Computed values

| Compound | Symmetry | System | Theory | Remark | Result |
|---|---|---|---|---|---|
| monoclinic HfO2 | P21/c | Lu on Hf's site next to interstitial Cu, charge -1, spin 1/2, about C1 symmetry, nucleus: Hf with 7 O at 2.08 to 2.30 Å and 1 Cu at 2.59 Å, 2.59 Å from the atom with the most spin | DD-PBE0 on HSE06 geometries | this charge is never the stable one | ∫(ρ↑ − ρ↓) dV over the atom's Voronoi cell 0.164 electrons |
| dried amorphous SiO2, with strained, exposed Si and 1.4 free OH per nm² | - | reaction O-H* + SiH3(NiPr2) → O-SiH3* + HNiPr2 (first ligand exchange), in-plane supercell area of 1.45 nm² | HSE06-D3(BJ)//r2SCAN+rVV10 | r2SCAN+rVV10 missed its lab check on barriers; a more strongly bound state lies off this path; may bind too strongly, as part of the slab is held; one patch of a glass that a learned potential made; the gas binds more strongly elsewhere, from where a barrier would be higher | reaction barrier with respect to the adsorbed initial state 0.28 eV |